According to SG4, NiAs-type PtSn (space group P63/mmc) ((0001) biaxial strain, ε = -0.75%) has a mean density of states in a window of roughly ±0.2 eV centred on E_F of 0.355 states/eV per atom, an average band velocity magnitude at E_F of 9.902 10⁵ m/s, an energy difference ΔE with respect to the unstrained lattice of 1.846 meV atom⁻¹ and an average in-plane stress (tensile positive) of -2.084 GPa.
At the PET-MAD-S 1.6+D3(BJ) (machine-learned potential) level, Cs2SrGe2Se2S2 (space group C2/m) shows a volume per atom of 30 Å³/atom.
At the GGA-PBEsol level, Li5Se (space group P-62m) shows a formation enthalpy of -0.5 eV per atom.
According to GGA-PBEsol, RhAuAg4 (space group Pmmm) has a calculated density of 12.53 g/cc, an average nearest-neighbor distance of 2.776 Å, a unit-cell parameter a of 2.784 Å, a lattice parameter b of 4.050 Å, a cell parameter along the c axis of 8.594 Å and a ⟨d⟩ from the Au site to its 12 NNs of 2.858 Å.
According to GGA-PBEsol, pyrite-type GeN2 (space group Pa-3) has a theoretical lowest direct band-gap energy E_dir of 2.840 eV.
At the r²SCAN level, K2NiF4-type Rb2MgF4 shows a formation enthalpy of -3.4 eV per atom.
At the r²SCAN level, BaPdO3 (space group P6322) (same cell size and shape as CaPdO3) shows a lowest ω_opt(Γ) (< 0 if imaginary) of -186.9 cm-1, an ε_∞ (isotropic average) of 5.766, a directionally averaged long-wavelength refractive index of 2.401 and a birefringence (n_e − n_o) of 0.671.
According to EAM (force field), Ta2PtAl3 (space group P63/mmc) (remark: doubtful: it relaxed to a cell whose proportions differ from the given one's by over 8%) has a stiffness matrix element C44 of 21.68 GPa, a Poisson's ratio from the Hill-averaged bulk and shear moduli of 0.403, a longitudinal sound speed in the polycrystalline material of 4.041 km s⁻¹, a v_t (polycrystal) of 1.627 km s⁻¹ and an elastic Debye temperature θ_D of 213.9 K.
According to HSE, LaTiO (space group P4/nmm) has a stiffness matrix element C13 of 59.04 GPa, a stiffness matrix element C33 of 193.3 GPa, a stiffness matrix element C44 of 56.84 GPa, a largest on-site spin moment of 0.645 μB, a Poisson's ratio from the Hill-averaged bulk and shear moduli of 0.254 and a longitudinal sound speed in the polycrystalline material of 5.480 km s⁻¹.
At the MACE-MPA-0 (machine-learned potential) level, MgLa2GeO6 (space group C2/m) shows a lowest ω_opt(Γ) (< 0 if imaginary) of 66.86 cm-1.
At the r²SCAN level, BaHfSb2O8 (space group C2/m) (remark: doubtful) shows a reciprocal of the direction-averaged inverse hole effective mass of 3.544 mₑ.
At the GGA-PBEsol level, SrIrZn (space group P-6m2) (remark: without LO-TO splitting) shows a maximum zone-center phonon frequency (no LO-TO splitting) of 235 cm-1.